Computed values

We ran r2SCAN shifted to the HSE06 gap on CrAsS [Pca21] and found that its refractive index n along [100] at λ = 589 nm is 4.36, its refractive index n_b at 589 nm is 4.32 and its refractive index along the c axis at 589 nm is 4.36.

When trigonal CsLaMo2O8 [P-3m1, trigonal] is calculated with r2SCAN shifted to the HSE06 gap, the refractive index at 589 nm (E ⊥ c) is 1.77 and the refractive index along the c axis at 589 nm is 1.81.

We ran r2SCAN+U shifted to the HSE06 gap on monoclinic Cd2Na3O6U [C2/m, monoclinic] and found that its index of refraction at 589 nm almost perpendicular to the ab-plane is 1.91, its refractive index n_b at 589 nm is 1.99 and its index of refraction at 3° to the a-axis for a wavelength of 589 nm is 1.99.

When monoclinic B12CdH12 [Cc, monoclinic] is calculated with r2SCAN+rVV10 shifted to the HSE06 gap, the refractive index at 589 nm at 3° to the c axis is 1.91, the refractive index at 589 nm nearly normal to the bc plane is 1.97 and the refractive index n_b at 589 nm is 1.99.

When monoclinic C20H11NO2 [C2/c, monoclinic] is calculated with r2SCAN+rVV10 shifted to the HSE06 gap, the refractive index at 589 nm at 33° to the c axis is 1.65, the refractive index n_b at 589 nm is 2.29 and the index of refraction at 33° to the a-axis for a wavelength of 589 nm is 2.52.

We ran r2SCAN shifted to the HSE06 gap on rhombohedral As2CaO8Sr2 [R-3m, rhombohedral] and found that its refractive index at 589 nm (E ⊥ c) is 1.78 and its refractive index along the c axis at 589 nm is 1.79.

When BaSc2F8 [C2] is calculated with r2SCAN shifted to the HSE06 gap, the refractive index at 589 nm at 23° to the c axis is 1.50, the refractive index n_b at 589 nm is 1.50 and the index of refraction at 12° to the a-axis for a wavelength of 589 nm is 1.52.

We ran r2SCAN shifted to the HSE06 gap on trigonal BiO9Pa2Tl3 [P-3m1, trigonal] and found that its refractive index at 589 nm (E ⊥ c) is 2.72 and its refractive index along the c axis at 589 nm is 2.68.

We ran r2SCAN+rVV10 shifted to the HSE06 gap on monoclinic C12H21NO2 [Cc, monoclinic] and found that its index of refraction at 28° to the a-axis for a wavelength of 589 nm is 1.59, its refractive index at 589 nm at 40° to the c axis is 1.62 and its refractive index n_b at 589 nm is 1.66.

When rhombohedral AtCa2N [R-3m, rhombohedral] is calculated with r2SCAN shifted to the HSE06 gap, the refractive index at 589 nm (E ⊥ c) is 2.54 and the refractive index along the c axis at 589 nm is 2.60.

We ran r2SCAN+rVV10 shifted to the HSE06 gap on orthorhombic LiNaTe [Pnma, orthorhombic] and found that its refractive index n along [100] at λ = 589 nm is 2.41, its refractive index n_b at 589 nm is 2.39 and its refractive index along the c axis at 589 nm is 2.41.

When Rb2ZnBiH [P21/m] is calculated with r2SCAN+rVV10 shifted to the HSE06 gap, the refractive index at 589 nm normal to the bc plane is 2.81, the refractive index along the c axis at 589 nm is 2.92 and the refractive index n_b at 589 nm is 4.16.

When C10H7BF2 [P21/c] is calculated with r2SCAN+rVV10 shifted to the HSE06 gap, the refractive index at 589 nm at 3° to the c axis is 1.54, the refractive index at 589 nm nearly normal to the bc plane is 2.07 and the refractive index n_b at 589 nm is 2.15.

When orthorhombic rhenium(VI) fluoride (ReF6) [Pnma, orthorhombic] is calculated with r2SCAN+rVV10 shifted to the HSE06 gap, the refractive index n along [100] at λ = 589 nm is 1.12, the refractive index n_b at 589 nm is 1.35 and the refractive index along the c axis at 589 nm is 1.50.

When orthorhombic AgRbTe [Pmma, orthorhombic] is calculated with r2SCAN+rVV10 shifted to the HSE06 gap, the refractive index n along [100] at λ = 589 nm is 2.89, the refractive index n_b at 589 nm is 2.11 and the refractive index along the c axis at 589 nm is 2.79.

We ran r2SCAN shifted to the HSE06 gap on rhombohedral IrLi7O6 [R3, rhombohedral] and found that its refractive index at 589 nm (E ⊥ c) is 1.71 and its refractive index along the c axis at 589 nm is 2.17.